DFT results

TaRu3B (Pm-3m, cubic), neutral Ta self-interstitial (Ta(i)), 40-atom simulation cell by HSE06 hybrid DFT => mean density of states in a window of roughly ±0.4 eV centred on E_F 0.232 states/eV per atom
Ga2GeBi (I-42d, tetragonal), neutral Ge vacancy defect (Vac(Ge)), 32-atom simulation cell by DFT-LDA => mean density of states in a window of roughly ±0.4 eV centred on E_F 0.515 states/eV per atom
TiCu3 (Pmmn, orthorhombic), (100) slab, slab thickness = 8.5 Å by r2SCAN+D3(BJ) => mean density of states in a window of roughly ±0.2 eV centred on E_F 0.725 states/eV per atom
thoreaulite (Ta2SnO6) by HSE06 hybrid DFT => lattice parameter along the a axis 17.27 Å, b-axis lattice constant 4.866 Å, lattice constant c 5.566 Å
Sc4ZrCu (P4/mmm, tetragonal), Pt on the Cu site (Pt(Cu)), on 1 of 4 sublattice sites by r2SCAN+rVV10+SOC => mean density of states in a window of roughly ±0.4 eV centred on E_F 1.205 states/eV per atom
YbRh2Si2 (I4/mmm, tetragonal), neutral Si antisite on the Rh site (Si(Rh)), pure-element reservoirs, 25-atom supercell by OFR2 (remark: doubtful: it includes the strain energy of another functional's geometry) => formation enthalpy 2.7 eV
Ge6SiC (R3m, rhombohedral), neutral Ge vacancy defect (Vac(Ge)) (site 1 of 6), 32-atom simulation cell by DFT-LDA => mean density of states in a window of roughly ±0.4 eV centred on E_F 0.219 states/eV per atom
YAlO3 perovskite, H on the O site (H(O)) (5-fold site), with 4.17% hydrogen by SOGGA => total spin magnetic moment of the cell 1 μ_B, maximum atom-resolved spin moment 0.225 μ_B
Hf2NbS3Te3 (P3m1), Ta substituting for Nb, 1 in 4 by rVV10 => substitutional energy 0.2 eV
Sr3MgV2O9 (P-3m1, trigonal), Si on the vanadium site (Si(V)), on 1 of 6 sublattice sites by r2SCAN+rVV10 => total spin magnetic moment of the cell 1 μ_B, maximum atom-resolved spin moment 0.139 μ_B
PbSe2 (I4/mcm, tetragonal), (100) slab, slab thickness = 12.8 Å by HSE06 hybrid DFT => calculated bandgap energy 0.5 eV
MnCo2Ge (Fm-3m), In substituting for Co, 1 in 16 by DFT (PBEsol) (remark: doubtful: the average over energy may be far from the value at the Fermi level itself, and can even change the other way) => spin polarisation of the electronic states near the Fermi level 40.15 %
CaAl2SiO6 (Cc, monoclinic), Cd on the Al site (Cd(Al)) (4-fold site), on 1 of 8 sublattice sites by MACE-MPA-0 (machine-learned potential) => substitutional energy 7.2 eV
MnHfF6 (R-3), (10-10) surface, 6.7 Å film by r2SCAN meta-GGA => mean distance to the closest neighbouring atom 1.987 Å, film thickness measured between the outermost atomic centers 7.014 Å, shortest interatomic contact 1.881 Å
CrMnFeNi5 (Immm, orthorhombic) by DFT (PBEsol) (remark: doubtful) => magnetic moment per atom 0.7 μB/atom
Np2Rh2In (P4/mbm), (100) surface, 11.2 Å film by PBEsol+D3(BJ)-ATM => magnetic moment per atom 1.4 μB/atom
KNaPH (P3m1, trigonal), (11-20) slab, slab thickness = 14.9 Å by HSE06 hybrid DFT => calculated bandgap energy 1.6 eV
ZrTeS4, Sb on the S site (Sb(S)) (next to 2 Te and 1 Zr) in a sheet, on 1 of 48 sublattice sites by HSE12s (remark: doubtful: the cells may differ in a second way, such as a distortion that only some of them made, so their differences needn't come from the stated change) => E_vac − E_CBM 6.0 eV
SrNiSi3 (I4mm, tetragonal), Al on the Si site (Al(Si)) (5-fold site), on 1 of 27 sublattice sites by r2SCAN meta-GGA => substitutional energy 0.3 eV
BaCuO2 (P3121, trigonal), (10-10) slab, slab thickness = 6.5 Å by r2SCAN meta-GGA => mean distance to the closest neighbouring atom 1.983 Å, film thickness measured between the outermost atomic centers 6.291 Å, shortest interatomic contact 1.777 Å
Ag2Cu (P-3m1, trigonal) by r2SCAN+SOC => mean density of states in a window of roughly ±0.4 eV centred on E_F 0.272 states/eV per atom
InPS2Se2 (P1, triclinic), Y on the In site (Y(In)), on 1 of 6 sublattice sites by r2SCAN meta-GGA => lattice parameter along the a axis 5.960 Å, b-axis lattice constant 6.098 Å, lattice constant c 6.250 Å, avg. dopant–NN distance (4 neighbors) 2.748 Å, ΔV_atom/V_atom 0.994 %
RbKLiAs (P21/m, monoclinic) by r2SCAN meta-GGA => E_form -0.6 eV per atom
Ti3MoNi2 (P4/mmm) by PET-OMat-S (machine-learned potential) => Hill shear modulus 45.04 GPa, VRH Young's modulus 123.2 GPa, elastic modulus C11 223.6 GPa, elastic modulus C12 155.3 GPa, elastic modulus C13 99.15 GPa, elastic modulus C33 241.2 GPa
Sc4C2Bi (R-3m, rhombohedral), Ge on the Bi site (Ge(Bi)), on 1 of 4 sublattice sites by HSE06 hybrid DFT => substitutional energy 0.0 eV
Nb2WCrC2 (P4mm), neutral C interstitial, 24-atom cell by r2SCAN meta-GGA => mean density of states in a window of roughly ±0.4 eV centred on E_F 0.484 states/eV per atom
Ga2Al3P4As (Imm2), (010) surface, 3.9 Å film by rSCAN (remark: doubtful: it includes the strain energy of another functional's geometry) => surface energy σ 0.7 J/m^2
YZrCo2 (P4/mmm, tetragonal), (110) slab, slab thickness = 9.0 Å by r2SCAN meta-GGA => calculated bandgap energy 0.0 eV
Mg2La3Ga9 (C2/m, monoclinic), neutral Mg antisite on the Ga site (Mg(Ga)) (3-fold site), 28-atom simulation cell by HSE06 hybrid DFT => mean density of states in a window of roughly ±0.4 eV centred on E_F 0.315 states/eV per atom
Ti8Al3 (C2/m), neutral Ti vacancy (site 1 of 4), 33-atom cell, Al-rich by HSE06 hybrid DFT (remark: doubtful: it includes the strain energy of another functional's geometry) => formation enthalpy 2.1 eV
TiMoN (I41md, tetragonal) by MACE-MPA-0 (machine-learned potential) => compression modulus 235 GPa
La2NiPtO6 (P21/c), neutral La vacancy, 40-atom cell, from the pure elements by r2SCAN meta-GGA => formation enthalpy 11.8 eV